Task: estimate the rev-vdW-DF2 result for solid Mg(C2H12B2N)2(thf) (C2H12B2N has SMILES [BH3-][N+]([BH3-])(C)C) (molecular crystal, space group Cc, 2 formula units per primitive cell).
Answer: lowest non-acoustic phonon frequency at the Gamma point 33 cm⁻¹